DFT results

- hexagonal Co6Ge6Hf in P6/mmm, -2.4% uniaxial strain along [1-100], other dimensions held: DFT-PBE average nearest-neighbor distance 2.444 Å, smallest first-neighbour distance of cobalt 2.407 Å, longest center-to-vertex distance in the Co coordination polyhedron 2.625 Å
- rock-salt aluminum nitride: PET-OMat-S (machine-learned potential) total energy per atom referenced to the wurtzite (B4) structure 178.0 meV per atom
- B2 cobalt aluminide in Pm-3m, at 10 GPa: BLYP (remark: doubtful) Fermi velocity averaged over the Fermi surface 2.886 10⁵ m/s
- tetragonal IrMn2Pd in P4/mmm, on the lattice of Mn2CoPd: revPBE density of electronic states g(E) within roughly 0.2 eV on either side of the Fermi level 0.887 states/eV per atom, Fermi velocity averaged over the Fermi surface 3.030 10⁵ m/s, spin polarization P close to the Fermi level 28.06 %, highest spin magnetic moment among all atomic sites 3.582 Bohr magnetons
- ScInN2 in C2/m, +2.4% uniaxial strain along [001], other dimensions held: DFT-PBE average nearest-neighbor distance 2.293 Å, smallest first-neighbour distance of scandium 2.261 Å, longest center-to-vertex distance in the Sc coordination polyhedron 2.345 Å
- monoclinic MoSe3TeTi in P21/m, +0.5% uniaxial strain along [100]: r²SCAN+rVV10 theoretical band gap 0.0 eV
- inverse perovskite Ca3OSn, +2.25% uniaxial strain along [001]: CHGNet 0.3.0+D3(BJ) (machine-learned potential) (remark: without LO-TO splitting) maximum zone-center phonon frequency (no LO-TO splitting) 200 cm⁻¹
- hexagonal ordered Ta0.5Nb0.5Co2 in P-6m2, +2.4% biaxial strain in the (0001) plane: DFT-PBEsol (remark: doubtful) highest spin magnetic moment among all atomic sites 1.157 Bohr magnetons
- tetragonal ordered PbZr0.5Ti0.5O3 in P4mm, -2% biaxial strain in the (100) plane: HSEsol theoretical band gap 3.4 eV
- cubic AlPdZn2 in F-43m: vdW-DF V/N 15 A^3/atom
- hexagonal Al2C2NbTi3 in P-6m2: DFT (r2SCAN) density of electronic states g(E) within roughly 0.4 eV on either side of the Fermi level 0.329 states/eV per atom
- trigonal C3NbTiW in P3m1: MACE-MPA-0 (machine-learned potential) V/N 11 A^3/atom